Computed values

ωB97X-D3(BJ) predicts that gaseous MnCp(CO)(NCMe) (name: (acetonitrile)(carbonyl)(cyclopentadienyl)manganese) (remark: a ground state's spin is unsure) has a Hirshfeld spin population on the carbonyl ligand of -0.12 and a Hirshfeld spin population on the acetonitrile ligand of 0.05.